Cs2 F4 Ni1 (I4/mmm) was studied in OFR2 (remark: doubtful: it includes the strain energy of another functional's geometry), where its formation energy equals -2.40 eV per atom.

Bi4 P1 Sc5 (Immm) was studied in r2SCAN, where its volume equals 25.4 Å³ per atom.

Within evGW0@r²SCAN, Al3 Ga1 P7 Y3 (R3m) (in the unit cell of In$_3$GaAl$_3$P$_7$) is found to have a calculated smallest direct gap of 1.835 eV.

Within HSE06, Al1 Ga1 Ni6 Si4 (P6/mmm) is found to have a lowest optical phonon at the zone centre (negative if imaginary) of 93.53 cm⁻¹.

Co6 Ni2 Pt1 (P$\bar{3}$m1) was studied in PBEsol+SOC, where its density of states within about 0.2 eV of the Fermi level equals 0.919 states/eV per atom, its largest spin moment on one atom equals 1.694 μB and its largest orbital moment on one atom, in size equals 0.077 μB.

C3 Ge2 Sn3 (Pm) (-0.75% axial strain in the [100] direction) was studied in r2SCAN, where its longest distance from C to its first shell of neighbours equals 2.248 Å and its mean transverse strain equals 0.216 %.

Rb2 Sn1 Te4 Zn1 (I$\bar{4}$2m) was studied in PBEsol, where its formation energy equals -0.60 eV per atom.

Ge1 Nb3 O6 (P6$_3$22) (ε$_{biax}$ = -0.8% in the (0001) plane) was studied in optPBE-vdW, where its density of states within about 0.4 eV of the Fermi level equals 0.446 states/eV per atom, its energy relative to the unstrained cell equals 2.389 meV/atom and its mean in-plane stress, positive in tension equals -3.417 GPa.